Computed values

We ran r2SCAN meta-GGA on NiPd6Pt2 (C2/m, #12) and found that its density of states at the Fermi level is 1.22 per eV per atom.